First-principles data

| crystal | space group | system | theory | E_ads of CO (MLIP energy and geometry, no DFT relaxation) [eV] |
|---|---|---|---|---|
| RhAuSn3 | R3m | (0001) surface | learned potential, on a structure that it relaxed and DFT didn't | -0.73 |
| trigonal Rh-Au-Ga compound RhAuGa3(01-11) surface | No. 156 | - | learned potential, on a structure that it relaxed and DFT didn't | -1.14 |